Rb5SeCl3 (P-62m) by DFT-LDA → atomic volume 46.4 Å3/atom
FeCoB₂ (Pmn2₁), +2% biaxial strain parallel to (001) by DFT (PBEsol) → near-Fermi-level density of states (DOS, window half-width ≈ 0.2 eV) 0.633 states/eV per atom, spin polarization near E_F -67.93 %, max. atomic spin moment m_s 1.175 μ_B, elastic strain energy 9.062 meV per atom, average in-plane normal stress (+ tensile, − compressive) 9.911 GPa
NiO, sheet, ε_biax = -2% in plane by PW91 → net magnetization 0.52 μB/atom
Sn2GeC2 (Imm2) by PET-OMAD-S (machine-learned potential) → ΔE_f 0.71 eV/atom
Sc₆InN₇ (R3̄m) by DFT (PBEsol) (remark: doubtful: the gap is so narrow that the bands may be inverted) → harmonic mean of the directional hole effective masses 0.384 m₀
Ti₂Mo₂C₃Si (P6₃/mmc), -2.4% biaxial strain parallel to (0001) by DFT-LDA → near-Fermi-level density of states (DOS, window half-width ≈ 0.4 eV) 0.458 states/eV per atom
WSbBr (P-6m2) by PBE+D3(BJ) → atomic volume 21.4 Å3/atom
KCoO₂ (Cmme), -2% biaxial strain parallel to (110) by DFT (PBEsol) (remark: doubtful) → harmonic mean of the directional hole effective masses 1.000 m₀
Cd₃HgZn₂Se₆ (P3m1) by Stillinger-Weber (force field) → bulk modulus B_0 58 GPa
La₂IrIn₈ (P4/mmm) by DFT (PBEsol) → near-Fermi-level density of states (DOS, window half-width ≈ 0.4 eV) 0.401 states/eV per atom
TiTa2NbC4 (Cmmm), -1.6% biaxial strain in the (001) plane by DFT-LDA → near-Fermi-level density of states (DOS, window half-width ≈ 0.2 eV) 0.323 states/eV per atom, elastic strain energy 12.60 meV per atom, average in-plane normal stress (+ tensile, − compressive) -11.88 GPa
WMo3S3Te5 (Pm), +0.8% biaxial strain in the (001) plane by DFT (r2SCAN) → average electron effective mass 0.67 m₀